PBEsol on r2SCAN geometries run on Cl-terminated Si(100)-(2×1) (one Cl per dimer atom), one impact of a neutral 50 eV Ar atom, incident at 55° from the normal, on a line that passes 1.76 Å from Cl 1.9 Å above the top and 0.50 Å from Cl 1.9 Å above the top, slab at 0 K (remark: not checked against measurements; one trajectory, not a mean) finished: residual energy change ΔE (relaxed slab and departed species at rest minus unperturbed slab and free projectile) = 4.31 eV